Computed values

calcium dioxide (space group Cmcm, orthorhombic)
functional: r²SCAN
remark: without LO-TO splitting
highest optical phonon frequency at Γ: 886 cm⁻¹

CaCo₂SiGe (space group I4mm, tetragonal)
functional: optPBE-vdW
average volume per atom: 16 Å³/atom

HfCu₃ (space group Pm-3m, cubic), on the lattice of VCu3
functional: r²SCAN
theoretical electronic band gap: 0.0 eV

Cd₂ZnSe₃ (space group Cc, monoclinic)
functional: r²SCAN
maximum phonon frequency at Γ (simulation cell): 207.2 cm⁻¹